{"compound": "AgCr3O8", "space_group": "C2/m", "method": "r²SCAN+U", "splitting between the top valence band and the next same-spin band [eV]": 0.03}
{"compound": "LaOTeS₂", "space_group": "P4/nmm", "method": "r²SCAN", "PDOS(EF) of lanthanum 5d orbitals per eV per atom of La": 0.011, "PDOS(EF) of lanthanum 4f orbitals per eV per atom of La": 0.004, "PDOS(EF) of oxygen 2p orbitals per eV per atom of O": 0.006, "PDOS(EF) of tellurium 5s orbitals per eV per atom of Te": 0.017, "PDOS(EF) of tellurium 5p orbitals per eV per atom of Te": 0.40, "PDOS(EF) of sulfur 3p orbitals per eV per atom of S": 0.14}
{"compound": "Mg₃AgBi", "space_group": "P2₁/m", "method": "r²SCAN", "imaginary part of the interband dielectric function at 0.5 eV": 52, "imaginary part of the interband dielectric function at 0.75 eV": 41, "imaginary part of the interband dielectric function at 1 eV": 31, "imaginary part of the interband dielectric function at 1.25 eV": 30, "imaginary part of the interband dielectric function at 1.5 eV": 26, "imaginary part of the interband dielectric function at 2 eV": 23}
{"compound": "RbK₂Ag₃P₂", "space_group": "R-3m", "method": "r²SCAN+rVV10", "abs(CQ) for K [MHz]": 0.520, "highest-frequency K NQR line [MHz]": 0.260, "Vzz at the Ag nucleus [×10²¹ V/m²]": -21.0, "quadrupole asymmetry parameter for silver": 0.12, "Vzz at the P nucleus [×10²¹ V/m²]": 0.89, "quadrupole asymmetry parameter for phosphorus": 0.00}